Calculated properties

Compound  Space group  System  Theory  Relative volume variation [%]
AlBP2  P-3m1, No. 164  at 2 GPa  PBE+D3(BJ)  -7.262
2H-NbS2  -  at 8 GPa  PBE+D3(BJ)  -10.15
Sr2HfZrO6  P4/mmm, No. 123  at 5 GPa  PBEsol  -2.728
Lu2Pt8GaSb  R3m, No. 160  at 20 GPa  PBEsol  -8.808
Ba3ZrSn2O9  P4/mmm, No. 123  at 8 GPa  PBEsol  -4.535
In3Al3N4P2  P3m1, No. 156  at 9 GPa  r²SCAN  -6.315
ScAgO3  P6_3cm, No. 185  at 8 GPa  PBE  -4.768
Ti2O3  R-3m, No. 166  at 1.5 GPa  PBE  -7.239